First-principles data

According to r²SCAN, a Zn atom (bonded to 4 O; 3.58 Å from the defect) (the higher in coupling of 2 such) at interstitial H (charge +1; as a hydroxyl; nearest metals Ga at 2.3 Å, Zn at 2.6 Å, Zn at 2.9 Å, Zn at 3.6 Å and Zn at 3.6 Å) in amorphous InGaZnO4 of low density (5.53 g/cm³) (remark: such values missed their lab check; a learned potential made the glass; includes a lasting rearrangement of the glass; the sign means little, as η is near 1) has a zinc-67 quadrupolar coupling C_Q of 28.0 MHz and an asymmetry parameter η of the electric field gradient tensor of 0.97.